DFT (PBEsol) run on C2 Sn1 Zr3 (P6₃/mmc), neutral V_Zr (6-fold site), 36-atom cell, from the pure elements finished: energy of formation = 7.68 eV
SCAN+rVV10 run on Al2 In2 N3 P1 (Pm), neutral Pᵢ, 32-atom cell, from the pure elements (remark: doubtful: it includes the strain energy of another functional's geometry) finished: energy of formation = 2.68 eV
DFT (r2SCAN) run on Ru7B3 (P63mc), Cd substituting for Ru (site 1 of 3), 1 in 28 finished: mean density of states in a window of roughly ±0.4 eV centred on E_F = 0.809 states/eV per atom
rVV10 run on HfMo3Se2Te6 (P3m1), Cl substituting for Te (site 5 of 6), 1 in 24 finished: substitution energy = -0.33 eV
DFT (r2SCAN) run on Fe6 Ge4 Mg1, slab model of the (0001) surface, about 13 Å thick (on the ordered crystal's own axes) finished: magnetic moment per atom = 1.28 μ_B/atom
EV93 run on Hf1 Mg1 Zn1 Zr1 (110) (P4mm), 10.9 Å film finished: mean density of states in a window of roughly ±0.2 eV centred on E_F = 0.927 states/eV per atom
PET-OMat-S (machine-learned potential) run on MoGeO4 (I41md) finished: V/N = 10.9 Å^3/atom
optB88-vdW run on Al1 N2 Y1 (100) (Pna2₁), 11.9 Å film finished: electron affinity χ = 1.56 eV
DFT (r2SCAN) run on Cu1 Ni1 P2 Sr1 (I-4m2), Zn_Ni, 1 in 5 finished: mean density of states in a window of roughly ±0.4 eV centred on E_F = 0.278 states/eV per atom
DFT (r2SCAN) run on stishovite (SiO₂), Zn_Si, 1 in 8 finished: a = 4.233 Å, cell length c = 2.711 Å, ⟨d⟩ from the doped site to its 6 NNs = 1.937 Å, relative change in volume per atom = 3.915 %
DFT (PBEsol) run on Cl6 Cr1 Rb1 V1 (11-20) (P312), 6.2 Å film finished: VBM depth below vacuum = 5.06 eV
r2SCAN+rVV10 run on Co5 Se8 (F-43m) finished: V/N = 17.8 Å^3/atom